DFT results

r²SCAN gives Sc2ZrC4 (P4/mmm) a ρ of 4.55 g cm⁻³, an E_hull (compound itself excluded from the hull) of 26 meV atom⁻¹, a crystal binding energy relative to isolated atoms of 6.94 eV atom⁻¹ and a N(EF) of 0.32 per eV per atom.
r2SCAN+U+rVV10 gives Cu2SiO3 (Pmmn) a ρ of 5.40 g cm⁻³ and an E_hull (compound itself excluded from the hull) of 200 meV atom⁻¹.
r²SCAN predicts that Ni3PdZn4 (P4/mmm) has a ρ of 9.28 g cm⁻³, an E_hull (compound itself excluded from the hull) of 14 meV atom⁻¹, a crystal binding energy relative to isolated atoms of 3.32 eV atom⁻¹ and a N(EF) of 0.31 per eV per atom.
r2SCAN+rVV10 gives AcBi2 (Cmce) a ρ of 10.02 g cm⁻³, an E_hull (compound itself excluded from the hull) of 6 meV atom⁻¹, a crystal binding energy relative to isolated atoms of 3.83 eV atom⁻¹ and a N(EF) of 0.35 per eV per atom.